Computed values

Compound & Symmetry & Case & Theory & Remark & Specific surface energy [J/m2] \\
\hline
VO & No. 59 & (101) surface & DFT (r2SCAN) & - & 1.40 \\
BeGeAsP & No. 9 & (100) surface & DFT (r2SCAN) & may be polar & 1.21 \\
Mo3MnB4 & No. 25 & (111) surface & DFT (r2SCAN) & - & 2.67 \\
Ca3CuSi2 & No. 62 & (013) surface & r²SCAN+rVV10 & - & 0.85 \\
K2AgNbS4 & Fddd & (013) surface & DFT (r2SCAN) & - & 0.20 \\
AcB6 & No. 221 & (110) surface & DFT (r2SCAN) & - & 1.92 \\
VCoSi & Pnma & (101) surface & DFT (r2SCAN) & - & 2.67 \\
Ca7LaF16 & No. 225 & (110) surface & DFT (r2SCAN) & may be polar & 0.53 \\
VW & No. 65 & (101) surface & DFT (r2SCAN) & - & 3.40 \\
Mn7ZnN2 & No. 123 & (100) surface & DFT (r2SCAN) & - & 1.38 \\
ZnSc2Se4 & Fd-3m & (100) surface & DFT (r2SCAN) & - & 0.57 \\
Cd2SiTe4 & I-4 & (112) surface & DFT (r2SCAN) & - & 0.38 \\
As2TeSe6 & No. 12 & (310) surface & r²SCAN+D4 & - & 0.12 \\
rhombohedral Mn5Al8 & - & (10-11) surface & DFT (r2SCAN) & - & 1.35 \\
Ba8Pt8WTe7O48 & P312 & (10-11) surface & DFT (r2SCAN) & may be polar & 1.02 \\
EuH2 & No. 62 & (100) surface & DFT (r2SCAN) & - & 0.66 \\
Ti2TaPt5 & Ibam & (011) surface & DFT (r2SCAN) & - & 2.24 \\
Ti3B2 & No. 127 & (100) surface & DFT (r2SCAN) & - & 2.62 \\
BiAsTe3 & No. 11 & (10-2) surface & r²SCAN+rVV10 & - & 0.33 \\
Mg2AlAsN4 & No. 1 & (100) surface & DFT (r2SCAN) & may be polar & 1.72 \\
Ag18MnN6Se5O18 & No. 1 & (1-10) surface & DFT (r2SCAN) & - & 0.49 \\
Cd4TeSe3 & No. 25 & (001) surface & DFT (r2SCAN) & - & 0.43 \\
CuCd2InSe4 & No. 8 & (11-1) surface & r²SCAN+rVV10 & - & 0.44 \\
MnFe6Co5 & No. 65 & (010) surface & DFT (r2SCAN) & - & 2.65 \\
zinc-blende GeSi & F-43m & (110) surface & DFT (r2SCAN) & - & 1.44 \\
BaSr3Hf4O12 & No. 123 & (100) surface & DFT (r2SCAN) & - & 1.25 \\
Fe3Co3Ge2 & No. 47 & (010) surface & DFT (r2SCAN) & - & 2.01 \\
Pd9ZnSb2 & No. 123 & (113) surface & DFT (PBEsol) & - & 1.36 \\
B2 IrAl & - & (221) surface & DFT (r2SCAN) & - & 2.43 \\
MgB7 & Imma & (011) surface & r²SCAN+rVV10 & - & 3.00 \\
Sr2Pd12Ga7 & P-6 & (20-21) surface & DFT (r2SCAN) & - & 1.23 \\
Fe4Al3Si & No. 2 & (10-1) surface & DFT (r2SCAN) & - & 1.64 \\